DFT results

Compound, Case, Method, Remark, Result
Mo(110) with 0.9 F per nm² on its terrace, "etch step *Mo + *F → MoF(g) (the Mo is an adatom, and takes F from the terrace), 1.12 nm² cell", r²SCAN+rVV10, -, Bader charge of the reacting F atom at the transition state -0.74 e
Ru(0001) with 8.9 F per nm² on its terrace, "etch step *RuF3 + *F → RuF4(g) (the Ru is an adatom, and takes F from the terrace), 1.01 nm² cell", r²SCAN+rVV10, -, Bader charge of the reacting F atom at the transition state -0.62 e
amorphous HfF4 (a-HfF4), "ligand transfer F* + Hacac → acac* + HF, which hands acac to a top Hf atom (originally bonded to 6 F), 1.39 nm² cell", r²SCAN+rVV10, one site of one small amorphous model, Bader charge of the reacting F atom at the transition state -0.73 e; Bader charge of the reacting Hf atom at the transition state 2.89 e; Bader charge of the reacting H atom at the transition state 0.69 e
fluorinated w-ZnO(10-10) (11.9 F/nm²), "ligand transfer F* + AlCl(CH3)2 → CH3* + AlFCl(CH3), which hands CH3 to a top Zn atom (originally bonded to 4 F and 1 O), 1.34 nm² cell", r²SCAN+rVV10, "the surface is metastable, as it has a lower form", Bader charge of the reacting F atom at the transition state -0.87 e; Bader charge of the reacting Al atom at the transition state 2.45 e; Bader charge of the reacting C atom at the transition state -0.35 e
F-terminated amorphous Al2O3 (7.2 F nm⁻²), "reaction Ru(tmm)(CO)3 → Ru(tmm)(CO)2* + CO (Ru(tmm)(CO)3 = tricarbonyl(trimethylenemethane)ruthenium), 1.11 nm² cell", r²SCAN+rVV10, one patch of a glass that a learned potential made; the slab has a lower form, Bader charge of the reacting F atom at the transition state -0.88 e; Bader charge of the reacting Ru atom at the transition state 0.93 e; Bader charge of the reacting C atom at the transition state 1.12 e